Relaxed structures from a DFT study of Ir on W's site at the 1/2⟨111⟩ 71° mixed dislocation in W (Im-3m)

They can include metastable forms and reference structures, such as a clean host or a free molecule. Learned potentials proposed many of the starting structures, and made any amorphous part.

The defect in the dipole's cell (IrW608), relaxed in PBEsol with the first 414 atoms held:
609
Lattice="37.532 0 -0.4553 1.2473 31.2353 0.4388 0 0 8.1959" pbc="T T T"
W 36.922 8.81 -0.157
W 33.022 10.916 -0.154
W 36.726 13.341 -0.213
W 25.342 1.913 -0.13
W 33.29 2.059 -0.055
W 29.279 4.149 -0.1
W 21.42 4.219 -0.142
W 37.208 4.397 -0.07
W 25.363 6.362 -0.116
W 33.159 6.452 -0.11
W 17.566 6.561 -0.118
W 29.231 8.595 -0.12
W 21.526 8.669 -0.101
W 25.385 10.83 -0.106
W 17.797 11.057 -0.054
W 21.614 13.177 -0.065
W 37.399 0.061 0.01
W 13.908 8.953 -0.039
W 6.756 9.249 0.12
W 10.371 11.446 0.058
W 6.653 13.708 0.131
W 2.994 11.273 0.212
W 22.564 31.059 0.244
W 3.523 6.744 0.343
W 3.838 2.419 0.469
W 7.911 0.322 0.568
W 7.907 4.784 0.565
W 15.943 0.062 0.672
W 20.04 2.066 0.737
W 11.978 2.424 0.666
W 35.546 11.012 0.735
W 27.98 1.911 0.811
W 24.043 4.155 0.781
W 31.907 4.207 0.823
W 16.131 4.413 0.751
W 27.957 6.356 0.797
W 20.171 6.474 0.792
W 35.771 6.537 0.798
W 12.288 6.76 0.789
W 24.091 8.611 0.802
W 31.803 8.641 0.783
W 16.423 8.842 0.838
W 27.934 10.818 0.79
W 20.313 10.959 0.836
W 35.968 2.169 0.872
W 12.826 11.303 0.92
W 16.62 13.393 0.892
W 16.709 17.959 0.935
W 9.076 9.259 1.008
W 9.16 13.718 0.997
W 12.926 15.843 0.955
W 9.161 18.182 1.005
W 5.337 20.39 1.029
W 12.977 20.359 0.983
W 16.852 22.491 0.982
W 9.16 22.655 1.008
W 13.052 24.835 1.013
W 5.264 24.85 1.003
W 17.036 26.93 1.043
W 9.16 27.111 1.008
W 5.193 29.272 0.968
W 13.122 29.267 1.047
W 5.451 11.428 1.072
W 1.678 13.475 1.123
W 5.385 15.907 1.051
W 1.912 8.925 1.174
W 2.36 4.516 1.311
W 6.277 6.861 1.318
W 2.561 0.18 1.399
W 6.558 2.53 1.437
W 10.575 0.283 1.526
W 14.682 2.297 1.61
W 10.719 4.663 1.593
W 22.698 1.971 1.667
W 30.627 1.967 1.747
W 26.66 4.128 1.707
W 18.784 4.309 1.671
W 34.549 4.293 1.742
W 22.768 6.404 1.702
W 30.556 6.389 1.712
W 14.949 6.658 1.708
W 26.66 8.584 1.707
W 18.968 8.748 1.732
W 34.368 8.715 1.682
W 30.483 10.849 1.685
W 22.843 10.88 1.731
W 11.452 9.096 1.848
W 15.3 11.17 1.795
W 19.111 13.28 1.779
W 15.421 15.735 1.838
W 7.911 11.514 1.931
W 11.654 13.638 1.864
W 7.902 15.95 1.929
W 11.69 18.141 1.892
W 15.507 20.279 1.878
W 7.886 20.421 1.924
W 4.017 22.598 1.932
W 11.729 22.629 1.912
W 15.649 24.765 1.923
W 7.863 24.883 1.917
W 3.912 27.032 1.891
W 11.777 27.084 1.933
W 7.839 29.327 1.903
W 4.376 9.074 2.019
W 4.16 13.613 1.998
W 4.102 18.114 1.963
W 15.78 29.173 1.978
W 19.877 31.177 2.043
W 0.517 11.131 2.072
W 0.861 6.637 2.158
W 35.952 31.177 2.249
W 5.245 0.282 2.342
W 1.129 2.289 2.257
W 5.096 4.655 2.27
W 9.261 2.533 2.429
W 13.256 0.18 2.469
W 17.369 2.176 2.541
W 9.531 6.867 2.54
W 36.726 13.341 2.519
W 25.342 1.913 2.602
W 29.279 4.149 2.632
W 21.42 4.219 2.59
W 13.451 4.529 2.555
W 25.363 6.362 2.616
W 33.159 6.452 2.622
W 17.566 6.561 2.614
W 29.231 8.595 2.612
W 21.526 8.669 2.631
W 36.922 8.81 2.575
W 25.385 10.83 2.626
W 33.022 10.916 2.578
W 37.399 0.061 2.742
W 33.29 2.059 2.677
W 37.208 4.397 2.662
W 13.908 8.953 2.693
W 17.797 11.057 2.678
W 21.614 13.177 2.667
W 14.137 13.515 2.74
W 17.91 15.619 2.723
W 10.371 11.446 2.79
W 10.42 15.925 2.807
W 14.206 18.062 2.78
W 6.628 18.173 2.849
W 18.023 20.182 2.768
W 10.435 20.409 2.82
W 6.588 22.644 2.835
W 14.294 22.57 2.815
W 18.254 24.677 2.832
W 2.66 24.786 2.824
W 10.456 24.877 2.831
W 6.541 27.09 2.815
W 2.529 29.18 2.769
W 10.478 29.326 2.844
W 6.756 9.249 2.852
W 2.994 11.273 2.944
W 6.653 13.708 2.863
W 2.88 15.809 2.904
W 2.798 20.323 2.869
W 14.401 27.02 2.856
W 18.451 29.062 2.905
W 22.564 31.059 2.976
W 3.523 6.744 3.075
W 3.838 2.419 3.201
W 7.911 0.322 3.3
W 7.907 4.784 3.297
W 15.943 0.062 3.404
W 11.978 2.424 3.398
W 27.98 1.911 3.543
W 20.04 2.066 3.469
W 24.043 4.155 3.513
W 16.131 4.413 3.483
W 27.957 6.356 3.529
W 20.171 6.474 3.524
W 35.771 6.537 3.53
W 12.288 6.76 3.521
W 24.091 8.611 3.534
W 31.803 8.641 3.515
W 27.934 10.818 3.522
W 35.546 11.012 3.467
W 35.968 2.169 3.604
W 31.907 4.207 3.555
W 16.423 8.842 3.57
W 20.313 10.959 3.568
W 16.62 13.393 3.624
W 9.076 9.259 3.741
W 12.826 11.303 3.652
W 9.16 13.718 3.729
W 12.926 15.843 3.687
W 16.709 17.959 3.667
W 9.161 18.182 3.737
W 12.977 20.359 3.715
W 16.852 22.491 3.714
W 9.16 22.655 3.74
W 13.052 24.835 3.745
W 5.264 24.85 3.735
W 9.16 27.111 3.74
W 5.193 29.272 3.7
W 5.451 11.428 3.804
W 5.385 15.907 3.783
W 5.337 20.39 3.761
W 17.036 26.93 3.775
W 13.122 29.267 3.779
W 1.912 8.925 3.906
W 1.678 13.475 3.855
W 2.36 4.516 4.043
W 6.277 6.861 4.05
W 2.561 0.18 4.131
W 6.558 2.53 4.169
W 10.576 0.283 4.258
W 14.682 2.297 4.342
W 10.719 4.663 4.325
W 22.698 1.971 4.399
W 26.66 4.128 4.439
W 18.784 4.309 4.403
W 22.768 6.404 4.434
W 30.556 6.389 4.444
W 14.949 6.658 4.44
W 26.66 8.584 4.439
W 34.368 8.715 4.414
W 30.483 10.849 4.417
W 30.627 1.967 4.479
W 34.549 4.293 4.474
W 18.968 8.748 4.464
W 22.843 10.88 4.463
W 15.3 11.17 4.526
W 19.111 13.28 4.511
W 11.452 9.096 4.58
W 11.655 13.638 4.596
W 15.421 15.735 4.57
W 11.69 18.141 4.624
W 15.507 20.279 4.61
W 11.729 22.629 4.644
W 7.863 24.883 4.649
W 3.912 27.032 4.623
W 7.839 29.327 4.635
W 7.911 11.514 4.663
W 4.16 13.613 4.73
W 7.902 15.95 4.661
W 4.102 18.114 4.695
W 7.886 20.421 4.656
W 4.017 22.598 4.664
W 15.649 24.765 4.655
W 11.777 27.084 4.665
W 15.78 29.173 4.71
W 4.376 9.074 4.751
W 0.517 11.131 4.804
W 19.877 31.177 4.775
W 0.861 6.637 4.89
W 1.129 2.289 4.989
W 5.096 4.655 5.002
W 35.952 31.177 4.981
W 5.245 0.282 5.074
W 13.256 0.18 5.201
W 9.261 2.533 5.161
W 25.342 1.913 5.334
W 17.369 2.176 5.273
W 21.42 4.219 5.322
W 13.451 4.529 5.287
W 25.363 6.362 5.348
W 17.566 6.561 5.346
W 9.53 6.866 5.272
W 29.231 8.595 5.344
W 36.922 8.81 5.307
W 33.022 10.916 5.31
W 36.726 13.341 5.251
W 33.29 2.059 5.409
W 29.279 4.149 5.364
W 37.207 4.397 5.394
W 33.159 6.452 5.354
W 21.526 8.669 5.363
W 13.908 8.953 5.425
W 25.385 10.83 5.358
W 17.797 11.057 5.41
W 21.614 13.177 5.399
W 37.399 0.061 5.474
W 10.371 11.446 5.522
W 14.137 13.515 5.472
W 17.91 15.619 5.455
W 10.42 15.925 5.539
W 14.206 18.062 5.511
W 18.023 20.182 5.5
W 14.294 22.57 5.547
W 6.541 27.09 5.547
W 2.529 29.18 5.501
W 6.756 9.249 5.584
W 6.653 13.708 5.595
W 2.88 15.809 5.636
W 6.628 18.173 5.581
W 2.798 20.323 5.601
W 10.435 20.409 5.552
W 6.588 22.644 5.567
W 18.254 24.677 5.564
W 2.66 24.786 5.556
W 10.456 24.877 5.563
W 14.401 27.02 5.588
W 18.451 29.062 5.637
W 10.478 29.326 5.576
W 2.994 11.273 5.676
W 22.564 31.059 5.708
W 3.523 6.744 5.807
W 3.838 2.419 5.933
W 7.911 0.322 6.032
W 7.907 4.784 6.029
W 15.943 0.062 6.136
W 11.978 2.424 6.13
W 20.04 2.066 6.201
W 24.043 4.155 6.245
W 16.131 4.413 6.215
W 31.803 8.641 6.246
W 35.546 11.012 6.199
W 27.98 1.911 6.275
W 35.968 2.169 6.336
W 31.907 4.207 6.287
W 27.957 6.356 6.261
W 20.171 6.474 6.256
W 35.771 6.537 6.262
W 12.288 6.76 6.253
W 24.091 8.611 6.266
W 16.423 8.842 6.302
W 27.934 10.818 6.254
W 20.313 10.959 6.3
W 12.826 11.303 6.384
W 16.62 13.393 6.356
W 12.926 15.843 6.419
W 16.709 17.959 6.399
W 12.977 20.359 6.447
W 16.852 22.491 6.446
W 5.193 29.272 6.432
W 9.076 9.26 6.472
W 5.451 11.428 6.536
W 9.16 13.718 6.46
W 5.385 15.907 6.515
W 9.161 18.182 6.469
W 5.337 20.39 6.493
W 9.16 22.655 6.472
W 13.052 24.835 6.477
W 5.264 24.85 6.467
W 17.036 26.93 6.507
W 9.16 27.111 6.472
W 13.122 29.267 6.511
W 1.912 8.925 6.638
W 1.678 13.475 6.587
W 2.36 4.516 6.775
W 6.277 6.861 6.782
W 2.561 0.18 6.863
W 6.558 2.53 6.901
W 10.575 0.283 6.99
W 22.698 1.971 7.132
W 14.682 2.297 7.074
W 18.784 4.309 7.135
W 10.719 4.663 7.057
W 34.368 8.715 7.146
W 30.483 10.849 7.149
W 30.627 1.967 7.211
W 26.66 4.128 7.171
W 34.549 4.293 7.206
W 22.768 6.404 7.166
W 30.556 6.389 7.176
W 14.949 6.658 7.172
W 26.66 8.584 7.171
W 18.968 8.748 7.196
W 22.843 10.88 7.195
W 19.111 13.28 7.243
W 11.452 9.096 7.312
W 15.3 11.17 7.259
W 11.654 13.638 7.328
W 15.421 15.735 7.302
W 15.507 20.279 7.342
W 7.911 11.514 7.395
W 7.902 15.95 7.393
W 4.102 18.114 7.427
W 11.69 18.141 7.356
W 7.886 20.421 7.388
W 4.017 22.598 7.396
W 11.729 22.629 7.376
W 15.649 24.765 7.387
W 7.863 24.883 7.381
W 3.912 27.032 7.355
W 11.777 27.084 7.397
W 15.78 29.173 7.442
W 7.839 29.327 7.367
W 4.376 9.074 7.483
W 0.517 11.131 7.536
W 4.16 13.613 7.462
W 19.877 31.177 7.507
W 0.861 6.637 7.622
W 1.129 2.289 7.721
W 5.096 4.655 7.734
W 35.952 31.177 7.713
W 5.245 0.282 7.806
W 13.256 0.18 7.933
W 9.261 2.532 7.893
W 17.369 2.176 8.005
W 13.451 4.529 8.019
W 9.531 6.866 8.004
W 14.137 13.515 8.204
W 17.91 15.619 8.187
W 14.206 18.062 8.244
W 18.023 20.182 8.232
W 2.529 29.18 8.234
W 10.42 15.925 8.271
W 6.628 18.173 8.313
W 2.798 20.323 8.333
W 10.435 20.409 8.284
W 6.588 22.644 8.299
W 14.294 22.57 8.279
W 18.254 24.677 8.296
W 2.66 24.786 8.288
W 10.456 24.877 8.295
W 14.401 27.02 8.32
W 6.541 27.09 8.279
W 10.478 29.326 8.308
W 2.88 15.809 8.368
W 18.451 29.062 8.369
W 29.191 13.066 -0.134
W 26.227 24.386 0.16
W 22.363 26.714 0.157
W 26.553 28.709 0.277
W 30.692 26.554 0.422
W 30.571 30.953 0.368
W 34.684 28.945 0.455
W 35.307 20.105 0.648
W 34.952 24.603 0.557
W 35.434 15.553 0.691
W 31.663 17.623 0.72
W 31.473 22.166 0.731
W 24.131 13.101 0.823
W 31.717 13.123 0.752
W 27.918 15.29 0.789
W 27.914 19.71 0.8
W 20.401 15.506 0.876
W 24.171 17.612 0.851
W 20.526 20.072 0.92
W 24.392 22.155 0.868
W 1.45 22.524 1.034
W 20.868 24.581 1.005
W 1.268 26.945 0.973
W 1.592 18.018 1.08
W 25.086 26.586 1.114
W 21.135 28.944 1.103
W 25.244 30.958 1.186
W 29.494 24.32 1.336
W 29.254 28.701 1.265
W 33.256 31.056 1.314
W 33.443 26.713 1.398
W 37.38 29.069 1.386
W 37.808 20.227 1.527
W 37.579 24.702 1.462
W 34.23 13.22 1.637
W 37.921 15.684 1.57
W 34.145 17.76 1.594
W 30.375 19.811 1.637
W 33.919 22.311 1.554
W 26.658 13.058 1.711
W 30.436 15.33 1.666
W 26.659 17.518 1.725
W 26.79 21.992 1.679
W 22.895 15.4 1.76
W 19.203 17.848 1.822
W 23.006 19.944 1.795
W 19.401 22.396 1.876
W 23.52 24.481 1.923
W 19.687 26.826 1.962
W 23.838 28.819 2.045
W 27.901 26.443 2.125
W 27.908 30.915 2.142
W 31.972 28.811 2.237
W 36.137 26.839 2.33
W 36.43 22.429 2.422
W 32.279 24.494 2.372
W 32.942 15.426 2.543
W 36.628 17.896 2.474
W 32.831 19.96 2.51
W 29.191 13.065 2.598
W 25.4 15.318 2.643
W 29.169 17.531 2.587
W 29.092 21.971 2.607
W 21.689 17.73 2.707
W 25.463 19.808 2.656
W 21.92 22.289 2.755
W 26.271 24.367 2.884
W 22.363 26.712 2.889
W 26.555 28.707 3.008
W 30.572 30.954 3.1
W 30.699 26.566 3.154
W 34.684 28.944 3.187
W 34.952 24.601 3.291
W 35.433 15.553 3.423
W 35.306 20.106 3.38
W 31.451 22.151 3.448
W 31.717 13.124 3.484
W 27.918 15.289 3.522
W 31.66 17.628 3.45
W 27.92 19.731 3.523
W 24.13 13.101 3.555
W 20.401 15.507 3.608
W 24.171 17.609 3.586
W 24.39 22.153 3.595
W 20.526 20.072 3.652
W 20.869 24.581 3.737
W 1.268 26.945 3.705
W 1.591 18.018 3.812
W 1.452 22.524 3.766
W 25.095 26.578 3.841
W 21.135 28.944 3.835
W 25.244 30.958 3.917
W 29.256 28.703 4
W 33.255 31.054 4.047
W 29.501 24.38 4.082
W 33.447 26.714 4.132
W 37.38 29.069 4.118
W 37.577 24.702 4.194
W 37.921 15.684 4.302
W 34.145 17.758 4.326
W 37.806 20.226 4.258
W 33.903 22.311 4.289
W 26.659 13.059 4.442
W 34.229 13.22 4.368
W 30.437 15.328 4.396
W 30.375 19.805 4.383
W 26.77 21.982 4.433
W 22.895 15.4 4.492
W 26.666 17.533 4.457
W 23.006 19.947 4.528
W 19.203 17.848 4.554
W 19.401 22.396 4.609
W 23.528 24.48 4.654
W 19.688 26.827 4.694
W 23.838 28.818 4.776
W 27.894 26.461 4.856
W 27.909 30.916 4.873
W 31.971 28.809 4.97
W 32.277 24.485 5.103
W 36.138 26.839 5.062
W 36.628 17.896 5.207
W 32.829 19.963 5.243
W 36.431 22.428 5.153
W 29.191 13.066 5.33
W 32.941 15.427 5.275
W 29.168 17.535 5.322
W 29.084 21.993 5.328
W 25.401 15.318 5.374
W 21.688 17.73 5.439
W 25.462 19.811 5.395
W 21.925 22.291 5.486
W 26.285 24.376 5.62
W 22.365 26.712 5.619
W 26.553 28.709 5.74
W 30.573 30.954 5.832
W 30.706 26.568 5.896
W 34.684 28.945 5.919
W 34.949 24.6 6.023
W 35.305 20.106 6.111
W 31.718 13.123 6.216
W 35.434 15.551 6.154
W 31.669 17.612 6.182
W 31.435 22.154 6.204
W 24.13 13.1 6.287
W 27.918 15.291 6.252
W 20.401 15.506 6.34
W 24.171 17.61 6.317
W 27.921 19.736 6.265
W 24.396 22.158 6.338
W 20.526 20.073 6.384
W 1.269 26.945 6.436
W 1.592 18.018 6.544
W 1.451 22.524 6.498
W 20.869 24.581 6.469
W 25.091 26.583 6.572
W 21.135 28.944 6.567
W 25.244 30.958 6.649
W 29.254 28.704 6.731
W 29.427 24.375 6.791
W 33.254 31.053 6.778
W 37.578 24.702 6.926
W 33.444 26.713 6.864
W 37.38 29.069 6.851
W 37.921 15.684 7.034
W 37.807 20.226 6.99
W 33.91 22.31 7.016
W 34.229 13.221 7.1
W 30.435 15.329 7.129
W 34.145 17.761 7.06
W 30.384 19.796 7.105
W 26.658 13.058 7.174
W 22.896 15.401 7.224
W 26.663 17.528 7.186
W 26.788 22.027 7.174
W 19.203 17.848 7.286
W 23.006 19.946 7.26
W 19.403 22.396 7.34
W 23.518 24.484 7.383
W 19.687 26.827 7.426
W 23.837 28.819 7.508
W 27.886 26.45 7.595
W 27.908 30.917 7.605
W 31.973 28.813 7.704
W 32.273 24.479 7.836
W 36.138 26.84 7.793
W 36.629 17.896 7.938
W 36.431 22.429 7.884
W 32.942 15.424 8.008
W 32.83 19.963 7.976
W 25.401 15.317 8.106
W 29.17 17.529 8.051
W 25.469 19.816 8.118
Ir 29.113 21.93 8.065
W 21.688 17.73 8.17
W 21.922 22.29 8.219
